{"formula": "Ni8B3C", "sg": "P422", "xc": "RPA@r²SCAN", "remark": "doubtful: the cell and its end members may not have kept one structure", "excess enthalpy over a mechanical mixture of I4/mcm Ni2B and I4/mcm Ni2C [meV per atom]": 5.009}